{"formula": "(10-15) ruthenium grain boundary", "xc": "PET-MAD (a learned potential)", "grain boundary energy per unit area [J/m^2]": 1.65, "excess volume per unit area [Å]": 0.211}